Crystal  Case  Method  Remark  Result
iridium (100) surface, bare before adsorption, with 10.2 × 10¹⁴ N atoms/cm² adsorbed  reaction N(g) → N(surface), 1.18 nm² slab cell  r2SCAN+rVV10  this method missed its lab check; a rebuilt layer, which a real surface needn't reach  mean reaction energy between zero coverage and this coverage -4.77 eV
Ge(100)-(2×1) slab, one OH plus one H per dimer, every OH on the same row side, after F substitution of 3.1 OH per square nanometre  reaction OH(surface) + 1/2 F2(g) → F(surface) + 1/2 O2(g) + 1/2 H2(g), 1.28 nm² slab cell  r2SCAN+rVV10  this method missed its lab check on metals  mean reaction energy between zero coverage and this coverage -0.62 eV
H-covered 4H-SiC(000-1) face (H:C = 1:1 in the top layer) after 9.2 H per nm² are replaced by I  reaction H(surface) + HI(g) → I(surface) + H2(g), 0.98 nm² slab cell  r2SCAN+rVV10  this method missed its lab check on metals; on the hexagonally stacked one of this polytype's two terraces; this coverage is unstable against its neighbours, or a lower structure was missed  mean reaction energy between zero coverage and this coverage 1.69 eV; ΔEr averaged over the coverage interval starting at 6.1 nm⁻² and ending at this coverage 3.54 eV
palladium (111) surface, bare before adsorption, with 15.3 × 10¹⁴ Cl atoms/cm² adsorbed  reaction HCl(g) → Cl(surface) + 1/2 H2(g), 0.79 nm² slab cell  r2SCAN+rVV10  this method missed its lab check; a rebuilt layer, which a real surface needn't reach; its electronic state is in doubt; r2SCAN+rVV10's magnetism here may be an artefact  mean reaction energy between zero coverage and this coverage -0.32 eV
originally adsorbate-free Si(100) with buckled dimer rows in p(2×2) order, with 13.5 F nm⁻² added by adsorption  reaction F(g) → F(surface), 1.18 nm² slab cell  HSE06//r2SCAN+rVV10  r2SCAN+rVV10 missed its lab check on metals; a rebuilt layer, which a real surface needn't reach  mean reaction energy between zero coverage and this coverage -5.19 eV
hydroxylated bixbyite Y2O3 (111) surface, bridging OH density 3.1 nm⁻², following replacement of 3.1 OH nm⁻² by Br  reaction OH(surface) + 1/2 Br2(g) → Br(surface) + 1/2 O2(g) + 1/2 H2(g), 1.94 nm² slab cell  RPBE//r2SCAN+rVV10  not checked against measurements  mean reaction energy between zero coverage and this coverage 1.32 eV
α-quartz SiO2(0001) with 9.7 F per nm², after replacing 1.4 O per nm² by 2 F each  reaction O(surface) + 2 HF(g) → 2 F(surface) + H2O(g), 1.44 nm² slab cell  HSE06//r2SCAN+rVV10  not checked against measurements  mean reaction energy between zero coverage and this coverage -0.65 eV; ΔEr averaged over the coverage interval starting at 0.7 nm⁻² and ending at this coverage -0.69 eV
diamond(111), with one H on each top C atom, after replacing 13.7 H per nm² by Cl  reaction H(surface) + 1/2 Cl2(g) → Cl(surface) + 1/2 H2(g), 0.88 nm² slab cell  RPBE//r2SCAN+rVV10  r2SCAN+rVV10 missed its lab check on metals; this coverage is unstable against its neighbours, or a lower structure was missed  mean reaction energy between zero coverage and this coverage 1.59 eV
Br adsorbed on clean InP(110), coverage 1.4 nm⁻²  reaction 1/2 Br2(g) → Br(surface), 1.47 nm² slab cell  RPBE//r2SCAN+rVV10  r2SCAN+rVV10 missed its lab check on metals  mean reaction energy between zero coverage and this coverage -1.03 eV
ruthenium (10-10) surface, bare before adsorption, with 6.5 × 10¹⁴ Br atoms/cm² adsorbed  reaction HBr(g) → Br(surface) + 1/2 H2(g), 0.92 nm² slab cell  rev-vdW-DF2//r2SCAN+rVV10  r2SCAN+rVV10 missed its lab check; r2SCAN+rVV10's magnetism here may be an artefact  mean reaction energy between zero coverage and this coverage -1.87 eV
rearranged form of bare C54-TiSi2(001), after adsorbing 5.1 I per nm²  reaction I(g) → I(surface), 1.57 nm² slab cell  RPBE//r2SCAN+rVV10  not checked against measurements; a rebuilt layer, which a real surface needn't reach  mean reaction energy between zero coverage and this coverage -2.51 eV
HF-exposed β-Si3N4(10-10) with 4.5 NH2/nm² and 4.5 NH/nm², after 0.8 HF/nm² had adsorbed  reaction HF(g) → HF(surface, split or whole), 1.32 nm² slab cell  rev-vdW-DF2//r2SCAN+rVV10  not checked against measurements  mean reaction energy between zero coverage and this coverage -1.50 eV
initially bare α-Al2O3(1-102) slab carrying 0.8 adsorbed HBr per nm²  reaction HBr(g) → HBr(surface, split or whole), 1.22 nm² slab cell  rev-vdW-DF2//r2SCAN+rVV10  not checked against measurements  mean reaction energy between zero coverage and this coverage -1.85 eV
initially bare monoclinic WO3(001), after replacing 0.9 O per nm² by 2 F each  reaction O(surface) + F2(g) → 2 F(surface) + 1/2 O2(g), 1.08 nm² cell  rev-vdW-DF2//r2SCAN+rVV10  not checked against measurements  mean reaction energy between zero coverage and this coverage -3.73 eV
Cl adsorbed on clean ZrN(100), coverage 14.3 nm⁻²  reaction Cl(g) → Cl(surface), 0.84 nm² slab cell  r2SCAN+rVV10  not checked against measurements; a rebuilt layer, which a real surface needn't reach; its electronic state is in doubt; the slab may be too thin; this coverage is unstable against its neighbours, or a lower structure was missed  mean reaction energy between zero coverage and this coverage -3.78 eV
initially bare Au(111), after adsorbing 20.6 F per nm²  reaction 1/2 F2(g) → F(surface), 0.87 nm² cell  rev-vdW-DF2//r2SCAN+rVV10  r2SCAN+rVV10 missed its lab check; a rebuilt layer, which a real surface needn't reach  mean reaction energy between zero coverage and this coverage -1.53 eV; ΔEr averaged over the coverage interval starting at 13.7 nm⁻² and ending at this coverage -1.44 eV
rhodium (111) surface, bare before adsorption, with 4.0 × 10¹⁴ S atoms/cm² adsorbed  reaction H2S(g) → S(surface) + H2(g), 0.75 nm² slab cell  RPBE//r2SCAN+rVV10  r2SCAN+rVV10 missed its lab check; r2SCAN+rVV10's magnetism here may be an artefact  mean reaction energy between zero coverage and this coverage -1.75 eV
silver (111) surface, bare before adsorption, with 3.5 × 10¹⁴ O atoms/cm² adsorbed  reaction 1/2 O2(g) → O(surface), 0.86 nm² slab cell  rev-vdW-DF2//r2SCAN+rVV10  r2SCAN+rVV10 missed its lab check  mean reaction energy between zero coverage and this coverage -0.49 eV; ΔEr averaged over the coverage interval starting at 1.2 nm⁻² and ending at this coverage -0.48 eV
GaN(10-10):OH,H (one OH per top Ga, one H per top N) with 2.0 OH nm⁻² → F  reaction OH(surface) + HF(g) → F(surface) + H2O(g), 0.99 nm² slab cell  r2SCAN+rVV10  not checked against measurements  mean reaction energy between zero coverage and this coverage -0.27 eV; ΔEr averaged over the coverage interval starting at 1.0 nm⁻² and ending at this coverage -0.27 eV
initially bare NbN(100), after replacing 1.3 N per nm² by 3 F each  reaction N(surface) + 3 HF(g) → 3 F(surface) + NH3(g), 0.78 nm² cell  r2SCAN+rVV10  not checked against measurements  mean reaction energy between zero coverage and this coverage -4.30 eV
Cl adsorbed on clean GaAs(110), coverage 17.7 nm⁻²  reaction 1/2 Cl2(g) → Cl(surface), 1.35 nm² slab cell  HSE06//r2SCAN+rVV10  r2SCAN+rVV10 missed its lab check on metals; a rebuilt layer, which a real surface needn't reach  ΔEr averaged over the coverage interval starting at 13.3 nm⁻² and ending at this coverage -0.80 eV
niobium (110) surface, bare before adsorption, with 4.3 × 10¹⁴ N atoms/cm² adsorbed  reaction NH3(g) → N(surface) + 3/2 H2(g), 0.92 nm² slab cell  RPBE//r2SCAN+rVV10  r2SCAN+rVV10 missed its lab check  mean reaction energy between zero coverage and this coverage -1.40 eV
O-precovered W(110) (θ_O = 0.5 ML, 2×1, threefold hollows) after Cl adsorption to a coverage of 10.6 nm⁻²  reaction 1/2 Cl2(g) → Cl(surface), 1.13 nm² slab cell  r2SCAN+rVV10  this method missed its lab check; a rebuilt layer, which a real surface needn't reach  mean reaction energy between zero coverage and this coverage -1.76 eV; ΔEr averaged over the coverage interval starting at 7.1 nm⁻² and ending at this coverage -0.90 eV